First-principles data

Task: estimate the r2SCAN meta-GGA result for Zr2TiN (space group Immm).
Answer: ρ_calc 5.99 g/cm3, E_compound − E_competing phases 31 meV/atom, cohesive energy 6.24 eV per atom and Fermi-level density of states 0.60 per eV per atom

Task: estimate the the study of doping limits (r2SCAN+rVV10, against HSE06's band edges) result for BeCdGe2P4 (space group I-4).
Answer: n-type doping limit below the conduction band minimum 0.22 eV and E_F − E_V at the p-type doping limit 0.29 eV

Q: What does RPBE give for the (103) surface of Pd13B2 (space group P-1)?
A: The ΔE_ads of undissociated O2 at the RPBE level is -0.75 eV.

Q: What does r2SCAN meta-GGA give for CaGeO3 wollastonite (space group P-1)?
A: The electron DOS mass is 0.46 m_0, the m*_DOS,h is 9.46 m_0, the minimum interband spacing to the next-higher band over near-edge electron states is 1.48 eV, the electron effective mass in the lightest direction is 0.46 m_0, the heaviest principal electron mass is 0.48 m_0 and the energy of the lowest opposite-spin conduction state above the conduction band minimum is 0.00 eV.

Q: What does r2SCAN with spin-orbit coupling give for Cu2MgSnTe4 (space group I-42m)?
A: The r²SCAN band gap including spin–orbit coupling is 0.25 eV.

Task: estimate the r2SCAN meta-GGA result for orthorhombic FeS2 (101) (non-spin-polarized).
Answer: VBM depth below vacuum 4.95 eV

Q: What does HSE06 hybrid DFT give for Ruddlesden-Popper Sr3Fe2O6?
A: The theoretical min. direct gap is 3.58 eV.

Q: What does r2SCAN meta-GGA give for TlTaS3 (space group Pnma)?
A: The formation enthalpy is -0.96 eV per atom.

Task: estimate the DD-r2SCANH with spin-orbit coupling result for CuBe2GaTe4 (space group I-4).
Answer: E_g^dir − E_g (DD-r2SCANH) 0.22 eV

Task: estimate the HSE06 hybrid DFT result for columbite-(Mn) (MnNb2O6).
Answer: maximum on-site magnetic moment 4.24 Bohr magnetons, magnetic polarization J 0.00 T and ferromagnetic stabilization energy relative to the lowest competing magnetic order -4 meV per magnetic atom

Task: estimate the r2SCANh result for ordered MgSn0.5Ge0.5As0.0625P1.9375 (space group P1).
Answer: theoretical band gap 2.34 eV

Task: estimate the r2SCAN meta-GGA result for CuMnZrS4 (space group Imma).
Answer: ρ_calc 4.17 g/cm3, E_compound − E_competing phases 11 meV/atom, cohesive energy 4.69 eV per atom and Fermi-level density of states 0.27 per eV per atom